Crystal; Space group; Theory; Total magnetic moment per atom [Bohr magnetons per atom]
Sr2CO4; No. 62; DFT (r2SCAN); 0.00